Calculated properties

r²SCAN+rVV10 predicts that a freestanding (010)-oriented monoclinic HfO2 (P21/c) thin film with a thickness of 5 cation layers (bare) (remark: not checked against measurements; it may have no barrier to the lower form; only metastable) has a surface energy σ (mean of both faces) of 2.17 J/m², an E − E(bulk monoclinic P21/c) of 712.4 meV per cation, an E − E_min (E_min: lowest energy found for this film) of 122 meV per cation and a size of the vacuum-level shift from one face to the other of 0.07 eV.

DD-r²SCAN gives B on Ga's site next to interstitial N in wurtzite GaN in P63mc (in its lowest form at each charge) (remark: not checked against measurements) a minimum eigenvalue of the elastic dipole tensor P(q = +1), electron chemical potential at the VBM (positive for a defect that expands the host) of -6.6 eV, a second-largest principal value of the elastic dipole tensor Pij at q = +1 with the Fermi level at the valence band edge (positive sign for expansion) of -4.0 eV and a P1 in the +1 charge state for EF = Ev (elastic dipole principal values ordered P1 ≥ P2 ≥ P3, positive for dilatation of the crystal) of 10.2 eV.